First-principles data

Formula	Symmetry	System	Theory	Remark	Result
MgZrAuPd	F-43m	-	EAM (force field)	-	longitudinal sound speed in the polycrystalline material 4.274 km s⁻¹; transverse wave speed c$_T$ in a polycrystalline solid 1.762 km s⁻¹; Debye temperature from elastic wave velocities 222.7 K
LaAs$_2$P	Pm, No. 6	-	PET-OMat-S (machine-learned potential)	-	ΔH$_f$ -0.78 eV atom⁻¹
RbZnAs	P63/mmc	-	r2SCANh	-	computed energy gap 1.20 eV
L10 NbIr	-	-1% uniaxial strain along [100]	r2SCAN meta-GGA	-	DOS within ~0.2 eV of E$_F$ 0.775 states/eV per atom; avg. Fermi velocity v$_F$ 6.459 10⁵ m/s; strain energy 2.025 meV atom⁻¹; uniaxial normal stress (compression negative) -4.009 GPa
Cs$_2$PdF$_6$	P$\bar{3}$m1, No. 164	at 10 GPa	PBEsol+DMFT	-	largest lasting magnetic moment of any d shell in the paramagnetic regime 0.106 Bohr magnetons; largest instantaneous d-shell magnetic moment 1.024 Bohr magnetons
CrB-type SrSi	Cmcm	-	DFT (PBEsol)	-	transverse wave speed c$_T$ in a polycrystalline solid 3.025 km s⁻¹; Debye temperature from elastic wave velocities 333.0 K
Ga2AlPAs2	I-4m2	at 2 GPa	r2SCAN meta-GGA	-	lattice parameter a 3.928 Å; unit cell dimension c 16.65 Å; theoretical density 4.490 g cm⁻³; average nearest-neighbour interatomic distance 2.394 Å; smallest first-neighbour distance of aluminum 2.422 Å; distance from aluminum to the furthest atom in its first coordination sphere 2.422 Å
MgCdZn$_2$Te$_4$	I$\bar{4}$2m, No. 121	-	PET-OMAD-S (machine-learned potential)	-	ΔH$_f$ -0.49 eV atom⁻¹
Sc4S3O4	Amm2	-	DFT (PBEsol)	-	ΔH$_f$ -2.82 eV atom⁻¹
LuBiO4	C2/c	on the lattice of ScBiO4	DFT (PBEsol)	without LO-TO splitting	top zone-centre optical mode 670 cm-1
Ba$_2$CuO$_3$	Immm, No. 71	-	HSE06 hybrid DFT	-	cell volume per atom 17.0 Å³ per atom
V3GaO6	R3	-	MACE-MPA-0 (machine-learned potential)	without LO-TO splitting	top zone-centre optical mode 696 cm-1
LaCoNiP$_2$	I$\bar{4}$m2, No. 119	+2% biaxial strain in the (001) plane	DFT-LDA	-	net spin moment 0.13 Bohr magnetons per atom
KLiMgO$_2$	C2/m, No. 12	-	r2SCAN meta-GGA	-	ΔH$_f$ -2.13 eV atom⁻¹
MgZrZn	P4/nmm, No. 129	-	r2SCAN meta-GGA	-	DOS within ~0.2 eV of E$_F$ 0.520 states/eV per atom
Li$_2$TiO$_3$	Imm2, No. 44	-	r2SCAN meta-GGA	-	computed energy gap 2.92 eV